Calculated properties

Crystal	Symmetry	Method	N(E_F) [per eV per atom]
Ag3 Ca3 Mg2	P63/mcm	r2SCAN	0.57
FeRuRhGa	F-43m	r2SCAN	0.38
Fe2 Ge2 Mn1	Pmma	r2SCAN	0.45
Co2 La3 Zn4	C2/m	r2SCAN	0.56